Computed values

With DFT (r2SCAN), we obtain for As2NbP2V in Cm a volume of 16.0 Å³ per atom.